GLLB-SC predicts that ZrMoWO$_{8}$ [Cm, #8] has a theoretical electronic band gap of 5.05 eV.

DFT-PBEsol gives Li$_{2}$HCl [R$\bar{3}$m, #166] a lowest zone-center optical phonon frequency (negative if imaginary) of 231.3 cm^-1.

DFT-r2SCAN predicts that PbCd$_{4}$Se$_{2}$Te$_{3}$ [I$\bar{4}$m2, #119] has a formation energy of -0.55 eV atom⁻¹.

DFT-r2SCAN gives La$_{4}$Al$_{3}$Cd [C2/m, #12] an incompressibility of 53 GPa.

SOGGA predicts that langasite Ba$_{3}$Fe$_{3}$Si$_{2}$TaO$_{14}$ (120° magnetically ordered state) has a largest on-site spin moment of 3.866 μ_B and a total energy with respect to the ferromagnetically initialised state of -63.91 meV per Fe atom.

LDA (VWN) gives FeB [Pnma] (no spin) a DOS within ~0.2 eV of E$_{F}$ of 1.324 states/eV per atom.

DFT (LDA) gives HfPtSe$_{2}$Te$_{2}$ [P$\bar{3}$m1, #164] a theoretical electronic band gap of 0.00 eV.

PET-OMat-S (machine-learned potential) predicts that CrFe$_{2}$Ni$_{5}$ [I4/mmm, #139] has a formation energy of -0.02 eV atom⁻¹.

PBEsol+SOC predicts that V$_{3}$Ag [Pm$\bar{3}$m, #221] (at a pressure of 2.5 GPa) has a DOS within ~0.2 eV of E$_{F}$ of 1.662 states/eV per atom and a mean Fermi speed of 2.375 10⁵ m/s.

DFT-HSE06 predicts that PtCoO$_{2}$ delafossite (remark: doubtful: it includes the strain energy of another functional's geometry) has a formation energy of -1.11 eV atom⁻¹.

DFT-PBEsol predicts that Cr$_{4}$NiGaS$_{8}$ [F$\bar{4}$3m, #216] has a magnetic moment of 0.76 Bohr magnetons per atom.

DFT-HSE06 gives Au$_{3}$Pd$_{7}$ [C2/m, #12] a cell volume per atom of 15.7 Å^3/atom.

DFT-r2SCAN predicts that Cu$_{2}$ZnGeTe$_{4}$ [I$\bar{4}$, #82] has a cell volume per atom of 27.2 Å^3/atom.

PET-OMat-S (machine-learned potential) predicts that TiFe$_{3}$Al$_{2}$ [P4/mmm, #123] has a cell volume per atom of 12.3 Å^3/atom.

DFT-HSE06 predicts that LaYbH2O4 [Pm] (-0.8% biaxial strain in the (100) plane) (remark: 4f levels left out) has a theoretical electronic band gap of 5.45 eV.

MACE-MPA-0 (machine-learned potential) gives ordered Hf$_{0.5}$Ti$_{0.5}$WSi [Amm2, #38] a cell volume per atom of 15.6 Å^3/atom.